Computed values

When one impact of a neutral 25 eV Ar atom on Cl-modified Si(100) (10.2 Cl nm⁻² added to the bare p(2×2) buckled-dimer reconstruction) (incident along the normal, aimed at a point 0.1 Å from the highest Si atom, on a line that passes 1.85 Å from Cl 1.0 Å above the top and 0.10 Å from Si at the top, slab at 0 K, depths below the host's highest atom, negative above it) is calculated with r2SCAN molecular dynamics (remark: one trajectory, not a mean), the kinetic energy of the projectile (at 1.2 fs) is 25.02 eV, the kinetic energy of the projectile (at 7.1 fs) is 24.92 eV, the kinetic energy of the projectile (at 13.1 fs) is 24.00 eV, the kinetic energy of the projectile (at 19.2 fs) is 20.12 eV, the kinetic energy of the projectile (at 26.5 fs) is 9.98 eV and the kinetic energy of the projectile (at 30.4 fs) is 3.60 eV.

We ran rev-vdW-DF2 on decomposition of I2* to 2 I* on Si-terminated NbSi<sub>2</sub>(10-12) (remark: not checked against measurements) and found that its reaction energy (each species adsorbed separately) is -2.66 eV.

When a surface Zn atom (bonded to 4 O; 1.9 Å below the adsorbate-free surface's top heavy atom) beside reacted TaCl5 (split into Cl4Ta (on In and O) and Cl (on Ga)) on amorphous InGaZnO4 with 6.9 OH per nm² (coverage 0.86 per nm²) is calculated with r2SCAN ΔSCF on r2SCAN+rVV10 geometries (remark: its lab check passed, but had no case like this; one small patch, and a learned potential made the glass; the surface is metastable, as it has a lower form; its calibration, in a metal, may not carry over; other products may be lower), the core-level Zn 2p3/2 binding energy (from the vacuum level of the adsorbate-free surface, calibrated to one measured line) is 1026.20 eV.

When the gas-phase dissociation IrCp(C2Me2)(CO) → Ir(C2Me2)(CO) + Cp (C2Me2: 2-butyne) is calculated with PBE0-D3(BJ)//ωB97X-D3(BJ) (remark: not checked against measurements), the bond dissociation energy at 0 K is 3.73 eV.

We ran B2GP-PLYP-D3(BJ)//ωB97X-D3(BJ) on the gas-phase dissociative electron attachment e⁻ + SO2Br2 → SO2Br + Br⁻ (remark: not checked against measurements) and found that its thermochemical threshold energy at 0 K is -1.46 eV.

When an Pb atom inserted into amorphous Al<sub>2</sub>O<sub>3</sub> (q = +2, E<sub>F</sub> = E<sub>g</sub>/2 above the VBM, average of the lowest-energy sites of all cells) is calculated with HSE06 on r2SCAN geometries (remark: not checked against measurements; a learned potential made the glass; the glass settled further in some cells), the solution energy (against a free Pb atom) is -1.22 eV.

We ran DD-r2SCAN on Cu<sub>Ga</sub> in monoclinic gallium(III) oxide (6-fold O-coordinated Ga site, mean distance 2.00 Å, total magnetic moment 3 μB for q = +1 and 2 μB for q = 0) (remark: the host also self-traps holes; such values missed their lab check) and found that its vertical photoionization energy (hole release from charge +1) is 2.27 eV.

When the gas-phase ion-pair formation e⁻ + GaH3(NCMe) → GaH2(NCMe)⁺ + H⁻ + e⁻ (NCMe: acetonitrile) is calculated with PBE0-D3(BJ)//ωB97X-D3(BJ) (remark: not checked against measurements), the thermochemical threshold energy at 0 K is 8.10 eV.

We ran r2SCAN+rVV10 on polar orthorhombic (Pca21) HfO2 with Ce on 6.25% of the cation sites, with the dopants filling adjacent cation planes in turn, normal to the polar phase's b axis (stress-free, Hf30Ce2O64 cell, uniform polarization reversal with oxygen crossing the cation planes, through Pbcm) and found that its mean travel of the anions relative to the cations is 0.704 Å and its effective charge of an anion over its travel is -2.05 e.

When an O atom (neighbours Ga at 1.92 Å (which has 4 O), Zn at 2.00 Å (4 O), In at 2.14 Å (4 O), Zn at 2.24 Å (5 O); 2.98 Å from the defect) at an O vacancy (charge +1; the missing O was bonded to 3 In and 1 Zn; nearest metals In at 1.9 Å, Zn at 2.2 Å, In at 2.3 Å, In at 2.4 Å and Ga at 3.3 Å) in amorphous In-Ga-Zn-O (In:Ga:Zn = 2:1:1) is calculated with LAK on r2SCAN geometries (remark: not checked against measurements; a learned potential made the glass; this form is never the stable one in HSE06), the isotropic ¹⁷O hyperfine coupling is -50.7 MHz, the principal ¹⁷O hyperfine value (smallest in size) is -36.5 MHz, the principal ¹⁷O hyperfine value (middle in size) is -36.6 MHz and the principal ¹⁷O hyperfine value (largest in size) is -79.2 MHz.

When the gas-phase ligand exchange YCl3 + AlH3 → YHCl2 + AlH2Cl is calculated with ωB97M-V//ωB97X-D3(BJ) (remark: not checked against measurements), the reaction enthalpy at 298 K is 65.0 kJ/mol, the Gibbs energy of reaction at 100 °C and 1 bar is 54.6 kJ/mol, the Gibbs energy of reaction at 200 °C and 1 bar is 51.3 kJ/mol, the Gibbs energy of reaction at 300 °C and 1 bar is 47.9 kJ/mol and the Gibbs energy of reaction at 400 °C and 1 bar is 44.3 kJ/mol.

We ran HSE06-D3(BJ)//r2SCAN+rVV10 on the reaction O-H* + HfCl4 → O-HfCl3* + HCl at a full inhibitor layer of bis(dimethylamino)dimethylsilane (bound by SiMe2(NMe2)2 + 2 H* → SiC4H13N* + C2H7N; 2.0 per nm²), less one molecule per cell, on amorphous WO<sub>3</sub>, OH coverage 4.1 nm⁻² (native WOx model) (surface cell area 1.46 nm²) (remark: not checked against measurements; an unconfirmed saddle; one patch of a glass that a learned potential made) and found that its transition-state energy (relative to the separated reactants) is -1.47 eV, its activation barrier (from the adsorbed state) is 0.59 eV and its shift of the transition-state energy by the inhibitor (inhibited less uninhibited surface, each at its best site) is -0.61 eV.

When tricarbonyl(trimethylenemethane)ruthenium adsorbed on a full inhibitor layer of (dimethylamino)trimethylsilane (bound by SiMe3(NMe2) → SiC5H14N* + ½ H2; 1.9 per nm²), less one molecule per cell, on clean Ru(0001) (surface cell area 1.57 nm²) is calculated with r2SCAN+rVV10, the shortest distance from the molecule's Ru to the surface's Ru is 2.62 Å, the shortest distance from the molecule's C to the surface's Ru is 1.95 Å, the height of the precursor's Ru above the undisturbed layer's top heavy atom is -2.3 Å and the net Bader charge of the adsorbed molecule is -1.38 e.

We ran HSE06-D3(BJ)//r2SCAN+rVV10 on the reaction N-H* + MoCl5 → N-MoCl4* + HCl on AlN(0001) with three NH<sub>2</sub> and one NH<sub>3</sub> per four surface Al atoms (surface cell area 1.00 nm²) (remark: r2SCAN+rVV10 missed its lab check on barriers; a lower path may exist; a proton moves first, over the path's highest saddle; other bonds change too; the polar slab has an unscreened field) and found that its transition-state energy (relative to the separated reactants, after a proton's move) is -0.90 eV.

When P42/nmc-phase Hf<sub>0.5</sub>Zr<sub>0.5</sub>O<sub>2</sub> whose cation sites are 6.25% Lu and whose O sites are 1.56% vacant, the vacancies compensating the dopant (lattice-matched to the polar phase's (111) plane under 0% biaxial strain, own minimum-energy orientation, cation disorder from a single Hf<sub>15</sub>Zr<sub>15</sub>Lu<sub>2</sub>O<sub>63</sub> SQS) is calculated with r2SCAN+rVV10, the mean Bader charge of Lu is 2.24 e, the mean Bader charge of Hf is 2.73 e, the mean Bader charge of Zr is 2.70 e and the mean Bader charge of O is -1.36 e.

When substitutional Co on the Si sublattice paired with a single Si vacancy in cobalt monosilicide (space group P2<sub>1</sub>3) is calculated with r2SCAN meta-GGA (remark: not checked against measurements; uses lower magnetic states in which it wasn't relaxed), the migration volume is 3.3 Å³, the Vineyard attempt frequency is 6.2 THz and the magnitude of the saddle's imaginary frequency is 3.5 THz.